Computed values

Crystal & System & Theory & Remark & Result \\
\hline
Ge–H bond oxidation by peracetic acid (PAA) in water for the GeH2(SiH3)-H cluster model of SiGe & oxidation in a single elementary step, 1 molar etchant, 3 more waters included explicitly & r²SCAN-D4/SMD//B3LYP-D4 & this method missed its lab check & G_rel of the reactant complex (RC) at 25 °C, with the infinitely separated reactants set to zero 24.6 kJ/mol; ΔG‡ relative to separated reactants (Ge-O and H-O forming, Ge-H and O-O breaking, 25 °C) 71.0 kJ/mol; relative free energy of the product complex (PC) at 25 °C, with the sum of the isolated reactants set to zero -330.3 kJ/mol \\
hydroxylated monoclinic ZrO2 (-111) surface with a bridging OH density of 4.5 nm⁻² & reaction O-[C4H12NSi]* + Zr(NMe2)4 → O-Zr(NMe2)3* + [C4H12NSi]NMe2* (Zr(NMe2)4 = tetrakis(dimethylamido)zirconium) at a full inhibitor layer of bis(dimethylamino)dimethylsilane (bound by SiMe2(NMe2)2 + H* → SiC4H12N* + C2H7N; 2.3 per nm²), 1.33 nm² surface unit cell, gas-phase pressure of 10 Pa & transition-state theory on optB88-vdW//r²SCAN+rVV10 & not checked against measurements; from a constrained structure, not a true saddle; the final products' energy is unknown; the reference layer relaxed to a lower form; with estimated vibrations & common logarithm of the net per-site reaction rate in s⁻¹ at 150 °C, competition from other reactions ignored -47.1; common logarithm of the net per-site reaction rate in s⁻¹ at 250 °C, competition from other reactions ignored -39.7; common logarithm of the net per-site reaction rate in s⁻¹ at 350 °C, competition from other reactions ignored -34.6 \\